{"formula": "bare Al(111)", "case": "ordered monolayer of the thiol C10H5F17S (R-SH → RS* + ½ H2, R = 1H,1H,2H,2H-perfluorodecyl), 2.42 molecules per nm², 1 per cell", "xc": "rev-vdW-DF2", "remark": "this kind of calculation missed its lab check; such tilts were far too large", "chain tilt angle from the surface normal [°]": 54}
{"formula": "pristine m-ZrO₂(001)", "case": "ordered monolayer of the alcohol C4H10O (R-OH → RO* + H*, R = butyl, H* on a surface anion), 3.73 molecules per square nanometre, with 1 in the computational cell", "xc": "rev-vdW-DF2", "remark": "this kind of calculation missed its lab check; such tilts were far too large", "chain tilt angle from the surface normal [°]": 63}